Calculations on one impact of a neutral 25 eV Ar atom on (0001) surface of β-Si3N4 bearing 6.0 NH2 and 6.0 NH per nm² (incident along the normal, aimed at a point 0.1 Å from the highest Si atom, on a line that passes 0.52 Å from H 0.9 Å above the top and 0.98 Å from N at the top, slab at 0 K) with r²SCAN molecular dynamics (remark: not checked against measurements; one trajectory, not a mean) yield a kinetic energy of the reflected Ar of 3.50 eV, a share of its energy that the reflected Ar keeps of 14.0 %, an exit angle of the reflected Ar (from the normal) of 12 degrees and a scattering angle of the reflected Ar (from its incident direction) of 168 degrees.
Calculations on one impact of a neutral 50 eV Ar atom on fluorinated (-111) surface of monoclinic HfO2, carrying 18.3 F per nm², after 4.6 exchanges per nm², each of an O for 2 F (incident along the normal, on a line that passes 0.85 Å from F 2.1 Å below the top and 1.61 Å from Hf 2.9 Å below the top, slab at 0 K) with r²SCAN molecular dynamics (remark: not checked against measurements; one trajectory, not a mean) yield a kinetic energy of the reflected Ar of 1.92 eV, a share of its energy that the reflected Ar keeps of 3.8 %, an exit angle of the reflected Ar (from the normal) of 19 degrees and a scattering angle of the reflected Ar (from its incident direction) of 161 degrees.
With r²SCAN molecular dynamics, we obtain for one impact of a neutral 35 eV Ar atom on bare MgO(100) (incident along the normal, aimed at a point 0.1 Å from the highest atom, which is O, on a line that passes 0.09 Å from O at the top and 0.10 Å from Mg 2.1 Å below the top, slab at 0 K) (remark: not checked against measurements; the total energy wasn't well conserved; one trajectory, not a mean) a kinetic energy of the reflected Ar of 5.36 eV and a share of its energy that the reflected Ar keeps of 15.3 %.